DFT results

quartz (SiO$_2$) in #154, (0001) surface, 18.4-Å-thick slab
functional: r2SCAN
ionization energy: 8.76 eV
measured: SiO2 (amorphous): ionisation energy = 9.4 eV

K in #229, (110) surface, 14.8-Å-thick slab
functional: PBEsol
remark: doubtful
average distance from each atom to its closest neighbor: 4.465 Å
shortest interatomic contact: 4.465 Å

Al in Fm-3m, neutral O interstitial, 27-atom cell, from the pure elements
functional: MACE-MPA-0 (machine-learned potential)
energy of formation: -4.01 eV

ScInN$_2$ in #12
functional: PET-MAD-S 1.6+D3(BJ) (machine-learned potential)
formation energy per atom: -1.15 eV/atom

Sn$_2$TeSe$_3$ in #12
functional: PBE+D3(BJ)
formation energy per atom: -0.29 eV/atom

In$_3$GaAl$_2$N$_6$ in #156, neutral aluminum antisite on the indium site (AlIn) (site 3 of 3), 36 atoms per supercell, pure elements as reference
functional: PBE+D3
remark: doubtful: it includes the strain energy of another functional's geometry
energy of formation: -3.71 eV

Bi$_2$Sb$_2$S$_3$Te$_3$, free-standing 2D crystal
functional: PBE+D4
EA: 4.65 eV

Hf4AuZn in C2/m
functional: PBEsol
formation energy per atom: -0.32 eV/atom